According to r2SCAN, a (01-11) slab of Sr3Mg8Sc(PO4)8 (No. 143) has a surface energy per unit area of 0.73 J m⁻².

At the r2SCAN level, a (010) slab of Zr2Cr4Si5 (No. 72) shows a surface energy per unit area of 1.87 J m⁻².

According to r2SCAN, the (001) surface of YZrMn4Ge4 (P4/mmm) has a surface energy per unit area of 1.29 J m⁻².

At the r²SCAN+U level, a (11-20) slab of Mg2MnF6 (No. 162) shows a surface energy per unit area of 0.77 J m⁻².

At the r²SCAN+rVV10 level, the (40-1) surface of As2Se2S (C2/m) shows a surface energy per unit area of 0.27 J m⁻².

At the r²SCAN+rVV10 level, a (301) slab of YBO3 (No. 62) shows a surface energy per unit area of 1.14 J m⁻².

According to r2SCAN, the (010) surface of Y3TaN4 (Cmmm) has a surface energy per unit area of 1.29 J m⁻².

According to r2SCAN, the (102) surface of V20RuSi4C7 (Cmm2) has a surface energy per unit area of 2.63 J m⁻².

According to r²SCAN+rVV10, a (210) slab of pyrite-type CdS2 (No. 205) has a surface energy per unit area of 0.63 J m⁻².

At the r2SCAN level, the (001) surface of Ba3Ag3Cd2 (Cmcm) shows a surface energy per unit area of 0.45 J m⁻².

According to r2SCAN, a (001) slab of Ti4TaN4 (No. 87) has a surface energy per unit area of 1.65 J m⁻².

At the r²SCAN+rVV10 level, the (101) surface of AgCuZnSiTe4 (I-4) shows a surface energy per unit area of 0.48 J m⁻².

At the r2SCAN level, a (31-2) slab of Fe2Pt5 (No. 15) shows a surface energy per unit area of 1.78 J m⁻².

At the r2SCAN level, a (301) slab of quadruple perovskite SrCu3Fe4O12 shows a surface energy per unit area of 1.22 J m⁻².

According to r2SCAN, a (20-21) slab of MnCu4In (No. 186) has a surface energy per unit area of 1.49 J m⁻².

According to r2SCAN, a (104) slab of Mg4Hg3Sn (No. 123) has a surface energy per unit area of 0.54 J m⁻².

At the r2SCAN level, a (11-1) slab of Sr2Zn2In (No. 15) shows a surface energy per unit area of 0.67 J m⁻².

According to r²SCAN+rVV10, a (113) slab of VMoB2 (No. 38) has a surface energy per unit area of 3.88 J m⁻².

At the r²SCAN+rVV10 level, a (001) slab of Tl2ZrTe3 (No. 11) shows a surface energy per unit area of 0.25 J m⁻².

At the r2SCAN level, a (010) slab of Hf2Cu2Ga3 (No. 63) shows a surface energy per unit area of 1.78 J m⁻².

According to r²SCAN+rVV10, a (112) slab of BaLa2ZnO5 (No. 140) has a surface energy per unit area of 1.19 J m⁻².

At the r2SCAN level, a (101) slab of Na2BaSnS4 (No. 121) (remark: perhaps lowered by a distortion) shows a surface energy per unit area of 0.47 J m⁻².

According to r2SCAN, a (001) slab of ScRhAl (No. 62) has a surface energy per unit area of 1.75 J m⁻².

At the r2SCAN level, a (0001) slab of Rb6PdSn2 (No. 166) shows a surface energy per unit area of 0.15 J m⁻².